Task: estimate the r2SCAN+rVV10 result for rock-salt scandium monoselenide.
Answer: formation energy -1.83 eV per atom